ZnHg2BiI3 (space group Pm) by vdW-DF3-opt1 (remark: doubtful: it includes the strain energy of another functional's geometry) -> energy of mixing from Hg3BiI3 and Zn3BiI3 in the Pm structure 23.31 meV/atom